Computed values

| crystal | case | theory | ²⁷Al CQ [MHz] | η | Voronoi atomic spin population ρ [electrons] | Ns↑ − Ns↓ in the atom's PAW sphere [electrons] | spin-up minus spin-down p occupation in the atom's PAW sphere [electrons] | integrated d spin density inside the atomic PAW sphere [electrons] |
|---|---|---|---|---|---|---|---|---|
| alpha-Al2O3 | point defect As_{O}, charge 0, spin 1/2, about C2 symmetry, nucleus: Al with 5 O at 1.78 to 2.18 Å, 2.28 Å from the atom with the most spin, mean of 2 alike | HSE | -12.9 | 0.26 | 0.047 | 0.008 | 0.013 | 0.006 |